With TASK, we obtain for gallium on the indium site near the interface of a-HfO$_2$ on a-In$_2$O$_3$ (depth in a-In$_2$O$_3$ = 3.1 Å, relative to interface 1) (remark: one site in one model; a metastable level in HSE06; the glass itself may hold the carrier; involves a charge at which the stack's own anions bond to each other; the same calculation in HSE06 missed its lab check) a thermodynamic transition level ε(+2/+1) relative to the valence band maximum of amorphous In$_2$O$_3$ of 1.08 eV.